ZrIrSi (#189)
functional: r²SCAN+SOC
enthalpy of formation: -1.16 eV per atom

Sr2ZnH6 (#139)
functional: DFT (r2SCAN)
enthalpy of formation: -0.46 eV per atom

HfPdFeGa (#119)
functional: PET-OMat-S (machine-learned potential)
enthalpy of formation: -0.44 eV per atom

SnTi2SSe5 (#156)
functional: DFT-LDA
remark: doubtful: it includes the strain energy of another functional's geometry
enthalpy of formation: -0.93 eV per atom